[r2SCAN molecular dynamics] F-Si(100)(2×1) with one Si-F bond on each dimer atom, one impact of a neutral 25 eV F atom, normal incidence, impact parameter 1.31 Å to Si (2.5 Å below the top) and 0.63 Å to another Si (3.9 Å below the top), slab at 0 K (remark: not checked against measurements; the slab is thin for this impact; one trajectory, not a mean): kinetic energy of the Si ejected from the back = 5.42 eV, exit angle of the Si ejected from the back (from the normal) = 11 degrees
[DD-RSH-CAM] MgZnSe2 in P-4m2, Ir_Mg defect, ordered alloy: nearest-neighbour distance dNN of Ir (neighbour: Se), charge +3 = 2.33 Å, off-center displacement of Ir (charge state +3) = 0.01 Å, nearest-neighbour distance dNN of Ir (neighbour: Se), charge +2 = 2.37 Å, off-center displacement of Ir (charge state +2) = 0.02 Å, nearest-neighbour distance dNN of Ir (neighbour: Se), charge +1 = 2.42 Å, off-center displacement of Ir (charge state +1) = 0.02 Å
[ωB97X-D3(BJ)] transition state of the gas-phase silylation Ir(acac)(cod) + SiHCl3 → Ir(SiCl3)(cod) + Hacac, singlet path, step 1 of 2; Hacac: acetylacetone (enol), acac: acetylacetonate, cod: 1,5-cyclooctadiene: Ir-O bond length (bond that breaks during the reaction) = 2.05 Å, Ir-O Mayer bond order (bond broken by the reaction) = 0.83, H-Si bond length (bond that breaks during the reaction) = 1.49 Å, H-Si Mayer bond order (bond broken by the reaction) = 0.80, Ir–Si distance (bond formed in the reaction) = 2.95 Å, Mayer bond order of the Ir–Si bond formed in the reaction = 0.18
[HISS] indium vacancy near the interface of (110)-oriented In0.5Ga0.5As with Al2O3, distance 2.6 Å into In0.5Ga0.5As from interface 2, (110) lower face of In0.5Ga0.5As meeting Al2O3, site coordinated by 4 As (remark: one site in one model; shallow levels aren't counted; includes a wider rearrangement of the stack; the defect moves or rebonds away from this site): stable charge state across the In0.5Ga0.5As band gap = -1 e
[HSE06 ΔSCF on r2SCAN+rVV10 geometries] hydroxylated m-HfO2(-111) with terminal and bridging OH coverages of 2.3 and 2.3 nm⁻², N atom (in C4H12N2Zr; bonded to 2 C and Zr, and to Hf of the surface) of the adsorbed product of the step O-H* + O-Zr(NMe2)3* → (O)2Zr(NMe2)2* + HNMe2 (earlier: Zr(NMe2)4 binds at O-H and loses NMe2 as HNMe2), adsorbed at an areal density of 0.76/nm² (remark: not checked against measurements; the product may have lower forms): N 1s core-level shift relative to N bonded to 2 C and Zr in gas-phase Zr(NMe2)4 = 0.20 eV
[r2SCAN on HSE06 geometries] monoclinic ZrO2, Hf_Zr–N_O, charge +2, spin 1/2, on the O site with 3 Zr at a mean 2.09 Å, about C1 symmetry, nucleus: O with 1 Hf at 2.06 Å and 2 Zr at 2.08 to 2.13 Å, 2.71 Å from the atom with the most spin (remark: in a test radical the isotropic part was over 25% off the all-electron value): isotropic ¹⁷O hyperfine constant A_iso = -10.1 MHz, ¹⁷O dipolar hyperfine coupling T (A∥ = a_iso + 2T) = -5.06 MHz
[harmonic transition-state theory on RPBE//rev-vdW-DF2] Si2H6* dissociation to SiH3SiH2* + H* on the (112) face of Si-terminated tetragonal WSi2 carrying 4.0 N(CH3)2 per nm², periodic surface cell of 1.24 square nanometres: log10 kb (s⁻¹ per site, unit coverages) at 300 °C = 1.0, log10 of the reactive sticking coefficient at 300 °C, neglecting site blocking by the layer = -17.8
[rev-vdW-DF2//r2SCAN+rVV10] low-cristobalite SiO2(101) carrying 4.9 single (Q³) SiOH groups per 100 Å², reaction O-SiH(NMe2)2* + OH → O-SiH(NMe2)(NMeCH2)* + H2O (hydrogen abstraction by a radical; following O-H* + SiH(NMe2)3 → O-SiH(NMe2)2* + HNMe2; the grafted Si is bonded to one O of the surface), computational cell spanning 1.63 nm^2 (remark: not checked against measurements): energy of reaction ΔEr (reactants and products both separated) = -1.27 eV, reaction energy ΔEr before product desorption, referenced to the separated reactants = -2.00 eV, energy of desorption of the volatile reaction product = 0.73 eV
[ωB97M-V/SMD//B3LYP-D4] aqueous oxidation of the Si-Ge bond of Si(OH)2-Ge on an edge of a ten-atom cage cut from silicon and capped with H, as on a (100) face, with Si elsewhere (a cluster model of SiGe) by HO2⁻, stepwise oxidation mechanism, 3 additional explicit waters, etchant concentration 1 mol/L (remark: this method missed its lab check): complexation free energy at 25 °C (reactant complex minus separated reactants) = -21.8 kJ/mol, G(TS1) − G(separated reactants) for Si–O formation at 25 °C = 18.6 kJ/mol, Gibbs free energy of the intermediate (adduct) relative to the separated reactants at 25 °C = -15.6 kJ/mol, relative Gibbs energy of TS2 at 25 °C (forming Ge–O, breaking Si–Ge and O–O, transferring H, separated reactants = 0) = 3.4 kJ/mol, Gibbs free energy of the product complex relative to the separated reactants at 25 °C = -458.8 kJ/mol
[LAK with a full core hole on r2SCAN geometries] amorphous multicomponent oxide with In, Ga and Zn cations in a mole ratio of 1:1:2, O atom (neighbours Ga at 1.92 Å (which has 4 O), Ga at 1.99 Å (4 O), In at 2.10 Å (5 O), Zn at 2.32 Å (4 O); 3.8 Å from the defect) at an O vacancy (charge +2; the missing O was bonded to 2 Ga and 1 Zn; nearest metals Zn at 1.9 Å, Ga at 2.2 Å, Zn at 2.5 Å, Zn at 2.6 Å and Ga at 2.9 Å) (remark: such values missed their lab check; a learned potential made the glass; includes a lasting rearrangement of the glass): ΔE_onset (O K-edge XAS, relative to the same atom without the defect) = 0.44 eV, O K-edge XANES centroid shift (same atom, with defect minus without) = -0.66 eV
[r2SCAN with semicore states] amorphous multicomponent oxide with In, Ga and Zn cations in a mole ratio of 1:3:6, 42 Zn atoms, quenched structure 7, no defects (remark: such values missed their lab check; a learned potential made the glass): absolute zinc-67 quadrupolar coupling C_Q averaged over all zinc atoms = 21.8 MHz, average magnitude of C_Q(⁶⁷Zn) for the 38 Zn atoms bonded to 4 O = 21.1 MHz, average magnitude of C_Q(⁶⁷Zn) for the 3 Zn atoms bonded to 5 O = 16.5 MHz
[r2SCAN ΔSCF on HSE06 geometries] Al2O3/GaN(0001) stack, Ga atom (bonded to 2 O at 1.90 to 2.04 Å and 2 N at 1.92 to 1.93 Å; bonded to the added O; 0.8 Å into the GaN from the interface at the Ga face (0001) of GaN) at an N vacancy with added O (charge +1; 1.5 Å into the GaN from the interface at the Ga face (0001) of GaN) in a stack (remark: atoms' shifts narrowly missed their lab check; one small model of the interface; the glass has partly ordered): ΔEB(Ga 2p) with respect to the mean EB inside the GaN without the defect = 1.32 eV